First-principles data

Calculations on Ag2Au in I4/mmm (+1% biaxial strain in the (001) plane) with LDA yield an electronic density of states near the Fermi level (within about 0.2 eV) of 0.284 states/eV per atom and an average band velocity magnitude at EF of 11.62 10⁵ m/s.